Simulation summary

* NiPt$_2$Cu in P4/mmm: DFT-r2SCAN mean interband ε2 from 800 to 2500 nm 47